Computed values

According to HSE06 on r2SCAN geometries, an In atom (bonded to 5 O; 3.76 Å from the defect) at an O vacancy holding one H (charge -1; as H on metal; the missing O was bonded to 4 Zn; nearest metals Zn at 1.8 Å, Zn at 1.9 Å, Zn at 2.4 Å, Zn at 2.6 Å and Zn at 3.2 Å) in amorphous In-Zn oxide (In:Zn = 1:5) (remark: such values missed their lab check, which had only other elements; a learned potential made the glass; it may ionize in a larger cell; metals trap two of the electrons, and in HSE06 such forms are almost never as stable as charge +1) has a ¹¹⁵In quadrupolar coupling constant C_Q of -116 MHz. According to B2GP-PLYP-D3(BJ)//ωB97X-D3(BJ), the unimolecular decomposition of ZrCl4(AsH3)(g) to ZrCl3(AsH3)(g) and Cl(g) (remark: not checked against measurements) has a bond strength (BDE, 0 K) of 4.81 eV. According to r2SCAN+rVV10, the reaction N-H* + Ru(EtCp)2 → N-Ru(EtCp)* + EtCpH (Ru(EtCp)2 = bis(ethylcyclopentadienyl)ruthenium) at a full inhibitor layer of CF3COOH (bound by CF3COOH + NH2* → C2O2F3* + NH3; 3.4 per nm²) on a-Si3N4 with 4.3 NH2/nm² and 4.3 NH/nm² (supercell area of 1.16 nm²) (remark: one patch of a glass that a learned potential made; the slab has a lower form) has a q_B(reacting N, TS) from Bader charge analysis of -1.65 e, a q_B(reacting H, TS) from Bader charge analysis of 0.36 e, a q_B(reacting Ru, TS) from Bader charge analysis of 0.79 e and a q_B(reacting C, TS) from Bader charge analysis of -0.19 e. At the r2SCAN+rVV10 level, the reaction Mg-O + H2O → Mg-OH + H-O of one molecule with one Mg-O bond in non-crystalline MgAl2O4 (at one 2.05 Å bond picked as typical, with the attacked Mg bonded to 5 O, and the leaving O to 3 Al and 1 Mg at angles of 96°, 111° and 114° to the bond, at the transition state) (remark: a learned potential made the glass; other bonds change too; the attacked bond doesn't fully break) shows a Bader charge on the attacked Mg atom of 1.68 e, a Bader charge on the leaving O atom of -1.59 e, a Bader charge of the oxygen from the molecule of -1.44 e and a Bader charge of the transferred hydrogen of 0.63 e. At the ωB97M-V//r2SCAN+rVV10 level, trifluoroacetylacetone (enol) adsorbed on amorphous SiO2 with 4.1 OH per nm² (molecularly adsorbed at 0.69 per nm²) (remark: the same calculation in r2SCAN+rVV10 missed its lab check; one small patch, and a learned potential made the glass; the surface is metastable, as it has a lower form) shows an E_slab+ads − E_slab − E_ads,free of -1.05 eV. At the r2SCAN+rVV10//rev-vdW-DF2 level, the reaction H2O* + O* → 2 OH* on N-terminated ε-TaN(10-11) (remark: not checked against measurements) shows a reaction energy relative to isolated adsorbed species, without coadsorbate interactions of -0.78 eV. At the r2SCAN+rVV10 level, antimony-doped Hf0.5Zr0.5O2 in the polar Pca2_1 phase, Sb on 6.25% of cation sites with compensating V_O on 1.56% of O sites (unstressed, one Hf15Zr15Sb2O63 SQS, uniform polarization inversion, SA-type oxygen displacement across the cation planes, Pbcm structure on the path) (remark: not checked against measurements) shows a ferroelectric switching energy barrier of 147.1 meV per formula unit, a relative energy of the reversed state (initial state = 0, dopants not redistributed) of 1.2 meV per formula unit and a half of the polarisation reversal 2P_s along the c-axis of 69.2 μC cm⁻². According to TASK, V_O–N complex near the a-HfO2/a-InGa3Zn2O8 interface (z = 5.8 Å into amorphous HfO2, with z = 0 at interface 1) (remark: one site in one model; a metastable level in HSE06; includes a wider rearrangement of the stack; the same calculation in HSE06 missed its lab check) has a (+4/+3) charge transition level above the a-InGa3Zn2O8 VBM of 1.26 eV, a (+3/+2) charge transition level above the a-InGa3Zn2O8 VBM of 1.62 eV, a (+2/+1) charge transition level above the a-InGa3Zn2O8 VBM of 2.20 eV and a (+1/0) charge transition level above the a-InGa3Zn2O8 VBM of 1.50 eV.